{"formula": "MoPAs", "sg": "Cmc2_1, orthorhombic", "xc": "r²SCAN", "lattice constant a [angstrom]": 3.204, "b-axis lattice constant [angstrom]": 11.51, "c-axis length [angstrom]": 5.154, "density ρ [g/cm3]": 7.052, "mean nearest-neighbor separation [angstrom]": 2.354, "closest atom–atom distance [angstrom]": 2.290}
{"formula": "Zn5Hg2Te7", "sg": "Cm, monoclinic", "xc": "r²SCAN", "lattice constant a [angstrom]": 14.62, "b-axis lattice constant [angstrom]": 4.405, "c-axis length [angstrom]": 13.27, "interaxial angle β in the conventional cell [degrees]": 95.86}